{"compound": "gaseous CuCl(C2H4)", "system": "name: chloro(ethylene)copper", "method": "B2GP-PLYP-D3(BJ)//ωB97X-D3(BJ)", "remark": "not checked against measurements; the double hybrid and the other functionals disagree; an electronic state is unsure", "ionization energy (adiabatic) [eV]": 10.47}
{"compound": "gaseous YF3", "system": "name: yttrium trifluoride", "method": "B2GP-PLYP-D3(BJ)//ωB97X-D3(BJ)", "remark": "this method's mean absolute error is over its lab check's limit", "ionization energy (adiabatic) [eV]": 12.53}
{"compound": "gaseous PtF", "system": "name: platinum monofluoride", "method": "r²SCAN-D4//ωB97X-D3(BJ)", "remark": "not checked against measurements; includes a large, rough spin-orbit shift; a ground state's spin is unsure", "ionization energy (adiabatic) [eV]": 9.79}
{"compound": "gaseous CrBr2", "system": "name: chromium dibromide", "method": "B2GP-PLYP-D3(BJ)//ωB97X-D3(BJ)", "remark": "not checked against measurements; spin-contaminated", "ionization energy (adiabatic) [eV]": 9.26}
{"compound": "gaseous CH3CH2CH2S", "method": "ωB97M-V//ωB97X-D3(BJ)", "remark": "not checked against measurements", "adiabatic ionization energy (rearranged cation) [eV]": 6.88}
{"compound": "gaseous SnH(CO)", "system": "name: carbonylhydridotin", "method": "ωB97M-V//ωB97X-D3(BJ)", "remark": "not checked against measurements", "ionization energy (adiabatic) [eV]": 7.01}
{"compound": "gaseous SiO2", "system": "name: silicon dioxide", "method": "r²SCAN-D4//ωB97X-D3(BJ)", "ionization energy (adiabatic) [eV]": 12.34}
{"compound": "gaseous FeCl2(CO)2", "system": "name: dicarbonyldichloroiron", "method": "B2GP-PLYP-D3(BJ)//ωB97X-D3(BJ)", "remark": "not checked against measurements; a ground state's spin is unsure", "ionization energy (adiabatic) [eV]": 9.01}
{"compound": "gaseous Ta(NH2)2", "system": "name: diamidotantalum", "method": "PBE0-D3(BJ)//ωB97X-D3(BJ)", "remark": "not checked against measurements; a ground state's spin is unsure", "ionization energy (adiabatic) [eV]": 6.23}
{"compound": "gaseous CHBr2", "system": "name: dibromomethyl radical", "method": "ωB97M-V//ωB97X-D3(BJ)", "ionization energy (adiabatic) [eV]": 8.05}
{"compound": "gaseous CoO(OH)2", "system": "name: dihydroxooxocobalt", "method": "PBE0-D3(BJ)//ωB97X-D3(BJ)", "remark": "not checked against measurements", "adiabatic ionization energy (rearranged cation) [eV]": 9.60, "electron affinity at the fixed neutral geometry [eV]": 2.12, "adiabatic electron affinity Eea [eV]": 3.07, "anion vertical detachment energy [eV]": 3.72}
{"compound": "gaseous GaMe2(nPr)", "system": "name: dimethyl(propyl)gallium", "method": "PBE0-D3(BJ)//ωB97X-D3(BJ)", "remark": "not checked against measurements", "ionization energy (adiabatic) [eV]": 7.89}
{"compound": "gaseous ZrCl2", "system": "name: zirconium dichloride", "method": "ωB97M-V//ωB97X-D3(BJ)", "remark": "not checked against measurements", "ionization energy (adiabatic) [eV]": 7.20, "electron affinity at the fixed neutral geometry [eV]": 1.40, "adiabatic electron affinity Eea [eV]": 1.56, "anion vertical detachment energy [eV]": 1.61}
{"compound": "gaseous ZnCl(NH3)", "system": "name: amminechlorozinc", "method": "ωB97M-V//ωB97X-D3(BJ)", "remark": "not checked against measurements", "ionization energy (adiabatic) [eV]": 6.08}
{"compound": "gaseous tBu-dad", "system": "name: 1,4-di-tert-butyl-1,4-diazabutadiene", "method": "ωB97M-V//ωB97X-D3(BJ)", "remark": "the ion is at best metastable", "ionization energy (adiabatic) [eV]": 8.34}
{"compound": "gaseous Fe(C6H6)", "system": "name: (benzene)iron", "method": "PBE0-D3(BJ)//ωB97X-D3(BJ)", "remark": "not checked against measurements; a structure keeps a stray imaginary mode", "ionization energy (adiabatic) [eV]": 5.57}